DFT results

CaZnBiSb (space group I4/mmm), +0.5% biaxial strain in the (100) plane by DFT-PBEsol → density of states within about 0.2 eV of the Fermi energy 0.208 states/eV per atom, strain energy per atom 0.093 meV per atom, mean in-plane stress (negative in compression) 0.218 GPa
tetragonal La₂Cr₂CSi₂ (space group I4/mmm, No. 139), under 6 GPa by BLYP → density of states within about 0.2 eV of the Fermi energy 0.886 states/eV per atom
tetragonal Zr₄NbN₄ (space group I4/m, No. 87), at the lattice parameters of Ti₄NbN₄ by r²SCAN+SOC → density of states within about 0.2 eV of the Fermi energy 0.307 states/eV per atom
hexagonal NbMo₃Co₃ (space group P6̄m2, No. 187), -2.25% [112̄0] uniaxial strain by DFT-PBEsol → density of states within about 0.2 eV of the Fermi energy 0.964 states/eV per atom, strain energy per atom 7.640 meV per atom, uniaxial normal stress (compression negative) -8.701 GPa
trigonal La₂PBr₂ (space group P3̄m1, No. 164) by SG4 → density of states within about 0.2 eV of the Fermi energy 0.354 states/eV per atom
tetragonal SbAlPAs (space group I4₁md, No. 109) by TM → density of states within about 0.2 eV of the Fermi energy 0.318 states/eV per atom
orthorhombic Ta₃VCo₂ (space group Fmm2, No. 42), +0.5% [001] uniaxial strain by DFT-PBEsol → density of states within about 0.2 eV of the Fermi energy 0.910 states/eV per atom, strain energy per atom 0.230 meV per atom, uniaxial normal stress (compression negative) 0.978 GPa
tetragonal ordered InAs₀.₅P₀.₅ (space group P4/mmm, No. 123), applied [001]–[110] shear of +1.5% by DFT-HSE06 → density of states within about 0.2 eV of the Fermi energy 0.428 states/eV per atom
monoclinic Li₇Ni₃ (space group C2/m, No. 12) by DFT-PBEsol → density of states within about 0.2 eV of the Fermi energy 0.535 states/eV per atom
trigonal SrCu₂SnSb₂ (space group P3̄m1, No. 164) by DFT-HSE06 → density of states within about 0.2 eV of the Fermi energy 0.073 states/eV per atom, Voigt–Reuss–Hill shear modulus 26.52 GPa, E_Hill 68.05 GPa, C11 105.9 GPa, C12 47.19 GPa, C13 35.00 GPa
tetragonal MnCu₃Zn₄ (space group P4/mmm, No. 123), +0.75% biaxial strain parallel to (100) by DFT-PBEsol → density of states within about 0.2 eV of the Fermi energy 0.348 states/eV per atom, spin polarization ratio near the Fermi energy -18.69 %, largest atomic spin magnetic moment 2.687 μ_B, strain energy per atom 0.717 meV per atom, mean in-plane stress (negative in compression) 1.433 GPa
AgAu2Sn (space group Cmc21) by HISS+SOC (remark: doubtful) → density of states within about 0.2 eV of the Fermi energy 0.271 states/eV per atom
RuPtNiAl (space group F-43m) by WC (remark: doubtful: the average over energy may be far from the value at the Fermi level itself, and can even change the other way) → density of states within about 0.2 eV of the Fermi energy 1.433 states/eV per atom
hexagonal BaZrAs₂ (space group P6₃/mmc, No. 194) by DFT (LDA) → density of states within about 0.2 eV of the Fermi energy 0.201 states/eV per atom
D022 VPt3 (space group I4/mmm), -1% uniaxial strain along [001] by TM → density of states within about 0.2 eV of the Fermi energy 0.908 states/eV per atom, average electron speed at the Fermi level 3.198 10⁵ m/s, spin polarization ratio near the Fermi energy 35.48 %, largest atomic spin magnetic moment 0.781 μ_B [lab value: unstrained VPt3 (phase not stated): ordered moment 1 μB (for V, 1.7 K, atomically ordered)]
monoclinic ordered Hf₀.₅Ti₀.₅Se₂ (space group C2/m, No. 12) by DFT (LDA) → density of states within about 0.2 eV of the Fermi energy 0.230 states/eV per atom
tetragonal Co₅PtCu (space group I4mm, No. 107) by DFT-r2SCAN → density of states within about 0.2 eV of the Fermi energy 0.673 states/eV per atom, spin polarization ratio near the Fermi energy -58.11 %, largest atomic spin magnetic moment 2.058 μ_B
tetragonal MnPd₅Si (space group P4/mmm, No. 123), +2.4% biaxial strain parallel to (001) by DFT-PBEsol → density of states within about 0.2 eV of the Fermi energy 0.334 states/eV per atom, spin polarization ratio near the Fermi energy 18.27 %, largest atomic spin magnetic moment 3.827 μ_B, E_MAE (easy axis > 0) -0.033 meV per atom, E_MCA/V (easy axis positive) -0.353 MJ/m³, local orbital moment on the most magnetic species 0.013 μ_B
Mn4N (space group Pm-3m) by DFT-r2SCAN → density of states within about 0.2 eV of the Fermi energy 0.853 states/eV per atom, spin polarization ratio near the Fermi energy -63.90 %, largest atomic spin magnetic moment 3.969 μ_B [lab value: ordered moment 3.8 μB (for Mn, 1a site)]
hexagonal InAs (space group P6̄m2, No. 187) by DFT-HSE06 → density of states within about 0.2 eV of the Fermi energy 0.427 states/eV per atom
Cr5PtPdNi3 (space group Amm2) by DFT-r2SCAN (remark: doubtful) → density of states within about 0.2 eV of the Fermi energy 0.879 states/eV per atom, spin polarization ratio near the Fermi energy 10.64 %, largest atomic spin magnetic moment 3.132 μ_B
Ti2Co3Al3 (space group P4mm) by DFT-PBEsol → density of states within about 0.2 eV of the Fermi energy 0.596 states/eV per atom
monoclinic NiAgRu₆ (space group P2/m, No. 10) by WC → density of states within about 0.2 eV of the Fermi energy 0.971 states/eV per atom
rhombohedral GeSi₂C₂ (space group R3m, No. 160) by TM → density of states within about 0.2 eV of the Fermi energy 0.118 states/eV per atom
tetragonal ScNi₂Ga₇ (space group I4/mmm, No. 139), at the lattice parameters of ScPt₂Ga₇ by AM05 → density of states within about 0.2 eV of the Fermi energy 0.307 states/eV per atom
tetragonal Hf₂CrNi (space group P4/mmm, No. 123) by vdW-DF-C09 → density of states within about 0.2 eV of the Fermi energy 0.977 states/eV per atom, average electron speed at the Fermi level 3.213 10⁵ m/s, spin polarization ratio near the Fermi energy -20.48 %, largest atomic spin magnetic moment 1.226 μ_B
cubic NbCo₂Si (space group Fm3̄m, No. 225) by rMGGAC → density of states within about 0.2 eV of the Fermi energy 0.325 states/eV per atom, average electron speed at the Fermi level 4.523 10⁵ m/s, spin polarization ratio near the Fermi energy 84.63 %, largest atomic spin magnetic moment 1.465 μ_B
Pd4Ag2ZnGa (space group P4/mmm) by r²SCAN+SOC → density of states within about 0.2 eV of the Fermi energy 0.268 states/eV per atom
tetragonal Zr₄Pd₅In (space group P4/mmm, No. 123) by DFT-r2SCAN → density of states within about 0.2 eV of the Fermi energy 0.912 states/eV per atom
orthorhombic TiTa₂Mo (space group Immm, No. 71) by DFT-r2SCAN → density of states within about 0.2 eV of the Fermi energy 1.054 states/eV per atom, average electron speed at the Fermi level 4.016 10⁵ m/s, Voigt–Reuss–Hill shear modulus 72.81 GPa, E_Hill 193.3 GPa, isotropic Poisson ratio (VRH) 0.328, polycrystalline longitudinal sound velocity 4.818 km s⁻¹
Cr₂GaC MAX phase (space group P6₃/mmc, No. 194), -2% biaxial strain parallel to (0001) by AM05 → density of states within about 0.2 eV of the Fermi energy 0.762 states/eV per atom
cubic Cu₃AsS₄ (space group P4̄3m, No. 215), +3% strain along the [001] axis, no transverse cell relaxation by r²SCAN+D4 → density of states within about 0.2 eV of the Fermi energy 0.315 states/eV per atom